At the DFT-r2SCAN level, the Σ3 (110) twist grain boundary in CsCl-type IrAl shows a largest cavity radius, center to nearest nucleus of 1.90 Å.
According to DFT-r2SCAN, the (20-23) twin boundary in WC-type TaN (remark: a lower structure may exist) has a largest cavity radius, center to nearest nucleus of 2.20 Å.
According to DFT-r2SCAN, the Σ9 (771)/(-5-57)[1-10] asymmetric tilt grain boundary in fcc Ir (remark: may depend on the cell's size) has a largest cavity radius, center to nearest nucleus of 2.15 Å.
At the DFT-r2SCAN level, the Σ25(430)[001] symmetric tilt GB in bcc W shows a largest cavity radius, center to nearest nucleus of 2.04 Å.
According to DFT-r2SCAN, the Σ5 (001) twist grain boundary in fcc Rh has a largest cavity radius, center to nearest nucleus of 2.00 Å.
According to DFT-r2SCAN, the (013) twin boundary in MnP-type NiSi has a largest cavity radius, center to nearest nucleus of 2.00 Å.
According to DFT-r2SCAN, the asymmetric 21.8° grain boundary (1 -5 3)/(1 -17 5) (Σ21) in fluorite NiSi2 has a radius of the largest sphere containing no nuclei of 2.47 Å.
At the DFT-r2SCAN level, the asymmetric 33.6° grain boundary (-2 -13 5)/(-3 -3 2) (Σ33) in fcc Al shows a radius of the largest sphere containing no nuclei of 2.31 Å.
According to DFT-r2SCAN, the Σ43 (761)[-111] symmetric tilt grain boundary in diamond-cubic Si (remark: may depend on the cell's size) has a largest cavity radius, center to nearest nucleus of 2.69 Å.
According to DFT-r2SCAN, the Σ5 (001) twist grain boundary in fcc Ag has a largest cavity radius, center to nearest nucleus of 2.15 Å.
At the DFT-r2SCAN level, the asymmetric 40.5° grain boundary (5 -14 3)/(-5 -13 6) (Σ23) in bcc Nb (remark: may depend on the cell's size) shows a radius of the largest sphere containing no nuclei of 2.17 Å.
According to DFT-r2SCAN, the 78-degree asymmetric boundary joining the (1 -3 -1) and (-4 2 -1) faces of two MnP-type RhSi grains (remark: a lower structure may exist) has a radius of the largest sphere containing no nuclei of 2.39 Å.
According to DFT-r2SCAN, the a fault with a vector of about [0.56 -0.63 0.5], which began as the Al-rich antiphase boundary on (2 1 0) with displacement vector 1/2[1 -1 1] in CsCl-type NiAl (remark: it slid to another displacement vector as it relaxed) has a radius of the largest sphere containing no nuclei of 1.76 Å.
At the DFT-r2SCAN level, the (55-7)/(-1-13)[1-10] asymmetric tilt CSL boundary (Σ = 3) in B1-phase TiN shows a largest cavity radius, center to nearest nucleus of 1.91 Å.
At the DFT-r2SCAN level, the Σ5 (001) twist grain boundary in rock-salt MgO shows a largest cavity radius, center to nearest nucleus of 2.22 Å.
According to DFT-r2SCAN, the Σ73 (981)[-111] symmetric tilt grain boundary in bcc Mo has a largest cavity radius, center to nearest nucleus of 2.01 Å.
According to DFT-r2SCAN, the [1-10](338) symmetric tilt grain boundary in C11b-type WSi<sub>2</sub> (remark: a lower structure may exist) has a largest cavity radius, center to nearest nucleus of 2.12 Å.
According to DFT-r2SCAN, the a fault with a vector of about [0.66 -0.34 0.19], which began as the Al-rich antiphase boundary on (1 1 1) with displacement vector 1/2[1 -1 1] in CsCl-type RhAl (remark: it slid to another displacement vector as it relaxed) has a radius of the largest sphere containing no nuclei of 2.07 Å.
According to DFT-r2SCAN, the asymmetric 61.9° grain boundary (1 -5 5)/(-7 -1 1) (Σ17) in fluorite CoSi2 (remark: may depend on the cell's size) has a radius of the largest sphere containing no nuclei of 2.30 Å.
At the DFT-r2SCAN level, the (011) twin boundary in TiSi<sub>2</sub> with the C54 structure (axes labelled shortest to longest as a, b, c) shows a largest cavity radius, center to nearest nucleus of 2.19 Å.
At the DFT-r2SCAN level, the (55-1)/(117)[1-10] asymmetric tilt CSL boundary (Σ = 3) in B1-phase HfN shows a largest cavity radius, center to nearest nucleus of 2.18 Å.
At the DFT-r2SCAN level, the asymmetric 55.9° tilt grain boundary about [110], (-1 1 11)/(-7 7 5) in fcc Cu (remark: a lower structure may exist) shows a radius of the largest sphere containing no nuclei of 1.94 Å.
At the DFT-r2SCAN level, the (50-52) twin boundary in WC-type MoP (remark: a lower structure may exist; may depend on the cell's size) shows a largest cavity radius, center to nearest nucleus of 2.28 Å.
According to DFT-r2SCAN, the asymmetric 40.5° grain boundary (5 -14 3)/(-5 -13 6) (Σ23) in CsCl-type RuAl has a radius of the largest sphere containing no nuclei of 2.18 Å.
According to DFT-r2SCAN, the Σ17 (410)[001] symmetric tilt grain boundary in rutile SnO2 (remark: a lower structure may exist; may depend on the cell's size) has a largest cavity radius, center to nearest nucleus of 2.34 Å.
According to DFT-r2SCAN, the Σ = 57 (871)/[-111] symmetrical tilt boundary in BCC tantalum (remark: may depend on the cell's size) has a largest cavity radius, center to nearest nucleus of 2.04 Å.
At the DFT-r2SCAN level, the Σ83 (119)[1-10] symmetric tilt grain boundary in fcc Au (remark: a lower structure may exist; may depend on the cell's size) shows a largest cavity radius, center to nearest nucleus of 2.20 Å.
At the DFT-r2SCAN level, the (20-25)[1-210] symmetric tilt grain boundary in hcp Ru shows a largest cavity radius, center to nearest nucleus of 2.08 Å.
According to DFT-r2SCAN, the Σ9 (114)[1-10] symmetric tilt grain boundary in rock-salt ZrN has a largest cavity radius, center to nearest nucleus of 2.23 Å.
At the DFT-r2SCAN level, the Σ5 (310)[001] symmetric tilt grain boundary in bcc Fe (remark: r2SCAN probably overstates its magnetism) shows a largest cavity radius, center to nearest nucleus of 2.01 Å.
According to DFT-r2SCAN, the Σ59 (7-13)[11-2] symmetric tilt grain boundary in diamond-cubic C has a largest cavity radius, center to nearest nucleus of 1.90 Å.
At the DFT-r2SCAN level, the asymmetric 64° grain boundary (-2 1 -15)/(6 -3 5) in D022 Al3Ti shows a radius of the largest sphere containing no nuclei of 2.26 Å.